Q: What does SevenNet-l3i5 (machine-learned potential) give for Li_Ge (site 2 of 4) in Sn3Ge4S3Se4 [Cm, monoclinic] (1 out of 12)?
A: The ΔE_sub is -1.65 eV.

Task: estimate the hybrid DFT (HSE06) result for Se substituting for Te in MnTe [I-4m2] (1 in 16).
Answer: ΔE_sub -0.58 eV